Simulation summary

r2SCAN+U run on rhombohedral Zn2FeTaO6 (zinc iron tantalum oxide) (space group R3) finished: mass density = 7.21 g/cm3, energy relative to the most stable decomposition products = 36 meV atom⁻¹